DFT results

crystal, symmetry, method, absorption cross section per unit volume of a small sphere in water from 400 to 700 nm [μm²/μm³], absorption cross section per unit volume of a small sphere in water from 700 to 1350 nm [μm²/μm³]
La2PdAg, P21/m, DFT (r2SCAN), 23, 7.3
Ba2 Ge1 Pd6 Te1, C2/m, DFT (r2SCAN), 19, 6.9
Sc5Hf3N8, R-3m, DFT (r2SCAN), 33, 7.5
Al3 Nb1 Rh2, P4/mmm, DFT (r2SCAN), 16, 5.3
Ca2 P1 Pt6, C2/m, DFT (r2SCAN), 17, 3.9
Nb1 Pd1 Pt1 Ta1, P4mm, DFT (r2SCAN), 9.9, 4.5
Cd1 Rh1 Tb4, F-43m, DFT (r2SCAN), 15, 5.7
Ba3Pd4Ag2, C2/m, DFT (r2SCAN), 21, 7.4